DFT results

Task: estimate the DFT-r2SCAN result for zincblende mercury(II) selenide (space group F4̄3m, No. 216) (temperature: 300).
Answer: zero-doping thermoelectric power at room temperature common to the two scattering models -51 μV/K